We ran r2SCAN on HSE06 geometries on the Fᵢ–Mn_Ga pair in hexagonal gallium nitride (charge +2, spin 1/2, about Cs symmetry, nucleus: F with 2 Ga at 1.91 Å and 1 N at 2.04 Å, part of the defect, 3.1 Å from the atom with the most spin) (remark: may be spin-contaminated; in a test radical the isotropic part was over 25% off the all-electron value) and found that its isotropic ¹⁹F hyperfine coupling a is -204 MHz and its axial ¹⁹F hyperfine coupling b (A∥ = a + 2b) is -75.0 MHz.
When near-interface O vacancy in HfO₂/GaN(0001) (3.0 Å into the amorphous HfO2 from interface 1, the Ga face, (0001), of GaN against HfO2, at a site bonded to 3 Hf) is calculated with TASK (remark: one site in one model; one charge is only metastable; the glass itself may hold the carrier; includes a wider rearrangement of the stack; the defect moves or rebonds away from this site; the same calculation in HSE06 missed its lab check), the transition level above valence band of GaN (+1/0) is 3.70 eV.
We ran r2SCAN on r2SCAN+rVV10 geometries on an N atom (bonded to 2 C and Si, and to Al of the surface; one of 2 alike) of intact adsorbed SiH2(NMe2)2 on bare α-Al2O3(0001) (coverage 0.73 per nm²) (remark: partly dissociated, with a bond stretched by over 18%; a bond of the surface opens) and found that its Bader charge of N (ground state) is -1.53 e, its Bader charge of N (with the core hole, counting its charge) is -1.35 e, its adsorbate's gain of Bader electrons with the core hole (which overstates the charge transfer) is 0.14 and its range of the initial-state N 1s shifts over the like atoms (highest less lowest) is 0.19 eV.
When a Ga atom (bonded to 5 O; 3.48 Å from the defect) at interstitial H (charge -1; as a hydroxyl; nearest metals In at 2.8 Å, In at 2.8 Å, In at 3.0 Å, In at 3.0 Å and In at 3.2 Å) in a-InGaO (In:Ga = 2:1) is calculated with HSE06 on r2SCAN geometries (remark: such values missed their lab check; a learned potential made the glass; metals trap two of the electrons, and in HSE06 such forms are almost never as stable as charge +1; includes a lasting rearrangement of the glass), the quadrupole coupling C_Q of ⁷¹Ga is -18.8 MHz.
When an O atom (bonded to 2 Si at 1.64 to 1.75 Å and 1 Ti at 2.18 Å; 3.3 Å from the defect's centre; 2.1 Å into the amorphous SiO2 from the electrode's outer plane) at F on O's site (2.0 Å into the amorphous SiO2 from the electrode's outer plane) in a stack of amorphous SiO₂ capacitor with TiN(001) electrodes and 1.7 excess O atoms per nm² is calculated with DFT-r2SCAN (remark: one small model of the interface), the Bader charge of O (ground state) is -1.67 e and the gain of electrons on the atom with a core hole (in the bands within about 1 eV of the Fermi level) is 0.00.
We ran PBEsol on r2SCAN geometries on V on Si's site in MoSi2 in I4/mmm (rich limits set by the pure elements or spontaneous vacancies, ignoring other compounds) (remark: not checked against measurements; may not be converged with the cell's size) and found that its solution energy (Mo-rich, V from bulk V) is 1.21 eV and its solution energy (Si-rich, V from bulk V) is 2.11 eV.
When an N vacancy near the interface of Si₃N₄ on the polar faces of GaN (1.8 Å into the amorphous Si3N4 from interface 2, the N face, (000-1), of GaN against Si3N4, at a site bonded to 3 Si) is calculated with DFT-HSE06 (remark: one site in one model; a metastable level; this method missed its lab check), the transition level above valence band of amorphous Si3N4 (0/-1) is 1.38 eV and the transition level below conduction band of amorphous Si3N4 (0/-1) is 3.06 eV.
When Be migration by the vacancy mechanism in Ti2AlC in P63/mmc (on Al's site, paired with a vacancy of Al) is calculated with DFT-r2SCAN (remark: this method missed its lab check), the activation energy of diffusion at a fixed vacancy concentration is 0.83 eV.
When a surface O atom (bonded to 3 La, and to Si of the adsorbate; 0.5 Å above the adsorbate-free surface's top heavy atom) beside reacted SiH2I2 (split into H2ISi (on La and O) and I (on La)) on clean hexagonal La₂O₃(0001) (coverage 0.83 per nm²) is calculated with r2SCAN on r2SCAN+rVV10 geometries (remark: other products may be lower; a little less sure, as it converged slowly), the Bader charge of O (with the core hole, counting its charge) is -0.92 e.
When BAs (F-43m) with a substitutional tin concentration of 1.1×10²¹ cm⁻³ (3.12% of the boron sublattice) (periodic array of neutral dopants, at the undoped r2SCAN lattice, no spin-orbit coupling) is calculated with HSE06 on r2SCAN geometries (remark: not checked against measurements), the shift of the valence band edge on doping (aligned at the host's cores) is 0.009 eV, the spectral weight kept by the valence band edge is 96 %, the share of the valence band edge on Sn is 3.2 %, the shift of the conduction band edge on doping (aligned at the host's cores) is -0.132 eV, the spectral weight kept by the conduction band edge is 97 % and the share of the conduction band edge on Sn is 5.3 %.
We ran PBE0-D3(BJ)/SMD//B3LYP-D4 on the aqueous oxidation of the Si-Sb bond of SiH2(OH)-SbH2 (a cluster model of antimony-doped silicon) by H2O2 with F⁻ (3 further explicit waters, etchant at 1 mol/L, its parts already together, an alternative to the lowest path found, multistep oxidation) (remark: this method missed its lab check; a structure keeps a stray imaginary mode) and found that its Gibbs energy barrier at 25 °C (largest rise from the reactants or any minimum reached first) is 64.3 kJ/mol.
When Al₂S₂Se quintuple layer of α-In₂Se₃ type (Se-Al-S-Al-S from the top) (the polar form is the one with its fourfold metal below, in a form that is polar, but stacked as AbBaC, on the polar form's lattice) is calculated with r2SCAN+rVV10 (remark: not checked against measurements), the energy relative to the polar form is 4.45 meV per 5-atom cell.